Calculations on VMoN2 (space group P63/mmc) (on the lattice of CrMoN2) with LAK yield an electronic density of states near the Fermi level (within about 0.2 eV) of 0.264 states/eV per atom.
With PBE, we obtain for NaS₄ScY₂ (space group C2/m) (under uniaxial strain of +3% in the [010] direction) an E_strain of 5.665 meV/atom and a longitudinal stress in uniaxial tension (+) or compression (−) of 2.963 GPa.